Calculated properties

crystal & space group & case & method & remark & result \\
\hline
zinc-blende InP & F-43m & interstitial W & DD-RSH-CAM & a lower state may be missing; this method missed its lab check on levels & FWHM at 300 K of the luminescence from hole capture by a centre of charge +1 0.38 eV \\
h-boron nitride & - & point defect Cr$_{B}$ & HSE & this method missed its lab check on levels & PL FWHM (300 K, electron capture, initial charge +1) 0.66 eV \\
alpha-Al2O3 & R-3c & Nb on Al's site & DD-RSH-CAM & - & PL FWHM (300 K, electron capture, initial charge +2) 0.88 eV \\
magnesium oxide (MgO) & - & point defect Zr$_{Mg}$ & HSE & - & FWHM at 300 K of the luminescence from hole capture by a centre of charge +1 0.78 eV \\